Computed values

Calculations on Al3B3N4P2 (No. 156) with PET-OMat-S (machine-learned potential) (remark: doubtful: it includes the strain energy of another functional's geometry) yield an enthalpy of formation of -0.6 eV atom⁻¹. Calculations on Mg2PbHg9S6Te6 (No. 8) with r2SCAN+SOC (remark: doubtful: it includes the strain energy of another functional's geometry) yield an enthalpy of formation of -0.3 eV atom⁻¹. Calculations on HfSn2S6 (C2/m) with DFT-PBEsol (remark: doubtful: it includes the strain energy of another functional's geometry) yield an enthalpy of formation of -0.8 eV atom⁻¹. Calculations on Sr4CdS5 (I4/mmm) with DFT-r2SCAN yield an enthalpy of formation of -2.1 eV atom⁻¹. Calculations on Pb3S2Te (No. 164) (ordered, space group P3m1, 17% unlike pairs) with DFT-PBEsol yield an enthalpy of formation of -0.5 eV atom⁻¹. Calculations on SrAg2 (No. 191) with DFT-r2SCAN yield an enthalpy of formation of -0.3 eV atom⁻¹. Calculations on Ga2Al2BP5 (No. 160) with PET-OMAD-S (machine-learned potential) yield an enthalpy of formation of -0.3 eV atom⁻¹. Calculations on CuAl3P2Se2 (P-4m2) with vdW-DF-cx yield an enthalpy of formation of -0.6 eV atom⁻¹. Calculations on Pb3MgHg2Te6 (No. 65) with DFT-PBEsol yield an enthalpy of formation of -0.3 eV atom⁻¹. Calculations on K2MgCoH6 (No. 164) with DFT-HSE06 yield an enthalpy of formation of -0.2 eV atom⁻¹. With rVV10, we obtain for TiWS2Se2 (P-3m1) an enthalpy of formation of -0.9 eV atom⁻¹. With PET-OMat-S (machine-learned potential), we obtain for Ni3Ag2PtCu9 (No. 8) an enthalpy of formation of 0.1 eV atom⁻¹. With r2SCAN+rVV10, we obtain for InAlS2 (Ima2) an enthalpy of formation of -1.0 eV atom⁻¹. With DFT-r2SCAN, we obtain for ordered Ba1.5Ca0.5CoO4 (No. 164) (remark: not the ground state) an enthalpy of formation of -2.3 eV atom⁻¹. When AsS (β, realgar) is measured, the formation enthalpy is -31 kJ/mol (298.15 K). Calculations on arsenic monosulfide (No. 186) with PET-OMat-S (machine-learned potential) (remark: doubtful: it includes the strain energy of another functional's geometry) yield an enthalpy of formation of 0.4 eV atom⁻¹. Calculations on Sc2PtAl4Sn2 (No. 139) with SevenNet-0 (machine-learned potential) yield an enthalpy of formation of -0.7 eV atom⁻¹. With DFT-HSE06, we obtain for Ni2AuIn2 (No. 156) an enthalpy of formation of -0.2 eV atom⁻¹. Calculations on Mg3Pt2Cd2 (No. 166) with optB88-vdW (remark: doubtful: it includes the strain energy of another functional's geometry) yield an enthalpy of formation of -0.5 eV atom⁻¹. Calculations on CsRb2ReO4 (No. 82) with DFT-r2SCAN yield an enthalpy of formation of -1.8 eV atom⁻¹. Calculations on MgSbF5 (No. 71) with DFT-r2SCAN yield an enthalpy of formation of -2.9 eV atom⁻¹. With PET-OMAD-S (machine-learned potential), we obtain for Ta5Nb4 (Fmmm) an enthalpy of formation of 0.0 eV atom⁻¹. Calculations on In2AlBSb4 (No. 38) with DFT-HSE06 (remark: doubtful: it includes the strain energy of another functional's geometry) yield an enthalpy of formation of 0.1 eV atom⁻¹. Calculations on TaFeNi2 (No. 123) with SevenNet-l3i5 (machine-learned potential) yield an enthalpy of formation of -0.2 eV atom⁻¹. Calculations on ZrSnTe4 (No. 36) with rev-vdW-DF2 yield an enthalpy of formation of -0.5 eV atom⁻¹.